Simulation summary

Task: estimate the optB88-vdW result for rhombohedral dibismuth tritelluride (space group R-3m).
Answer: theoretical widest gap near the Fermi level 0.491 eV and theoretical gap between filled and empty levels 0.491 eV
When it is measured, the band gap is 0.13 eV (trigonal).

Q: What does HSE06 give for a carbon atom occupying a germanium lattice site (site 4 of 4) in monoclinic Ge$_{2}$SnTe$_{3}$ (space group Cm) (on 1 of 12 sublattice sites)?
A: The theoretical widest gap near the Fermi level is 0.384 eV and the theoretical gap between filled and empty levels is 0.384 eV.

Q: What does vdW-DF2 give for a neutral Zn-on-Sn antisite (site 2 of 2) in Cd3ZnSn2O8 (space group Pm) (28-atom cell)?
A: The theoretical widest gap near the Fermi level is 0.556 eV and the theoretical gap between filled and empty levels is 0.000 eV.

Task: estimate the DD-RSH-CAM result for LiNbO3-type magnesium titanium trioxide (space group R3c).
Answer: theoretical widest gap near the Fermi level 6.567 eV and theoretical gap between filled and empty levels 6.567 eV
Experimentally, MgTiO3 (geikielite, R-3) has a band gap of 3.7 eV.